Within PBEsol, MoPt2-type WPt2 (under uniaxial strain of -0.75% in the [100] direction) (remark: without LO-TO splitting) is found to have a top optical phonon of 190 cm-1. Within rVV10, zirconium tin selenide (ZrSn2Se6) (No. 12) is found to have a volume of 26.9 Å³/atom.